## amorphous In-Ga-Zn-O (In:Ga:Zn = 1:1:4), random atom, defect-free
LAK ΔSCF on r²SCAN geometries results
remark: not checked against measurements; a learned potential made the glass
highest O 1s core-level shift among 48 sites, relative to the mean O 1s binding energy of the defect-free film: 0.85 eV
site-to-site variation (1σ) in the O 1s core-level shift across 48 sites: 0.34 eV
average O 1s binding energy of the 3 sites bonded to 2 Ga and 1 Zn minus the average for O in the defect-free film: 0.49 eV
average O 1s binding energy of the 11 sites bonded to 1 Ga and 2 Zn minus the average for O in the defect-free film: -0.08 eV
average O 1s binding energy of the 3 sites bonded to 2 In and 2 Zn minus the average for O in the defect-free film: -0.21 eV